Calculated properties

We ran rev-vdW-DF2 on CuPd (P3m1, No. 156) and found that its density of electronic states g(E) within roughly 0.2 eV on either side of the Fermi level is 0.623 states/eV per atom and its mean Fermi velocity ⟨vF⟩ is 5.036 10⁵ m/s.